Simulation summary

HISS+SOC predicts that PtNb2 in I4/mcm (biaxially strained by -1.6% in the (001) plane) has a mean atomic volume of 17.0 Å³ per atom.

optB88-vdW predicts that HfGe3S2Se6 in Pm has a mean atomic volume of 23.9 Å³ per atom.

GGA-PBEsol gives Al2Ga3InSb6 in Pmm2 a mean atomic volume of 29.8 Å³ per atom.

r²SCAN predicts that BeMg3P2O in P4/mmm has a mean atomic volume of 17.1 Å³ per atom.

GGA-PBEsol predicts that Al5PBi2Sb2 in Imm2 has a mean atomic volume of 28.2 Å³ per atom.

r2SCAN+SOC predicts that Au4Pd2Ca in I4/mmm has a mean atomic volume of 18.4 Å³ per atom.

PET-OMat-S (machine-learned potential) predicts that Tl2PbCl6 in P-3m1 has a mean atomic volume of 33.8 Å³ per atom.

MACE-MPA-0 (machine-learned potential) predicts that Sn3Pd2 in P-3m1 has a mean atomic volume of 21.9 Å³ per atom.

GGA-PBEsol gives Sn2CuTi6 in P-62m a mean atomic volume of 17.3 Å³ per atom.

HSE predicts that Rh2Sc3Mg3 in P-62m has a mean atomic volume of 19.8 Å³ per atom.

GGA-PBEsol predicts that Cs5K3S2Se2 in Cm (+1.2% uniaxial strain along [100]) has a mean atomic volume of 41.7 Å³ per atom.

SevenNet-0 (machine-learned potential) gives BaZn2AlSn in I4mm (remark: doubtful: it relaxed to a cell whose proportions differ from the given one's by over 8%) a mean atomic volume of 24.7 Å³ per atom.